Within r2SCAN, rutile SnO2 (P42/mnm) (+2% biaxial strain in the (110) plane) is found to have an ε⊥ (normal to the (110) plane) of -0.747 %.
Within PET-OMAD-S+D3(BJ) (machine-learned potential), Ba3SrH6N2Se12 (P-6, #174) is found to have an atomic volume of 21.3 Å³ per atom.